At the RPBE level, manganese diffusion along the Σ11 (113)[1-10] symmetric tilt grain boundary in face-centered cubic rhodium (remark: the same calculation in r2SCAN missed its lab check) shows a solute segregation energy from the preferred site in bulk rhodium (negative for binding) of -0.06 eV.